## AlGaN2(010) [wurtzite (10-10)] deposited on CaMg2N2(0001)
r2SCAN+rVV10 with HSE06 band edges results
valence band offset E_v(film) − E_v(substrate): -1.26 eV
conduction band offset E_c(film) − E_c(substrate): -0.18 eV

## CuBr(110) deposited on Si(110), coincidence cell 3
r2SCAN+rVV10 results
remark: this method missed its lab check
valence band offset E_v(film) − E_v(substrate): 0.06 eV
conduction band offset E_c(film) − E_c(substrate): 0.18 eV

## ZnGeAs2(100) deposited on AlAs(100), coincidence cell 2
r2SCAN+rVV10 with dielectric-dependent hybrid r2SCAN band edges results
remark: not checked against measurements
valence band offset E_v(film) − E_v(substrate): 0.78 eV
conduction band offset E_c(film) − E_c(substrate): -0.48 eV

## AlInAs2(112) [zincblende (110)] deposited on Bi4Si3O12(110)
r2SCAN+rVV10 with HSE06 band edges results
valence band offset E_v(film) − E_v(substrate): 2.24 eV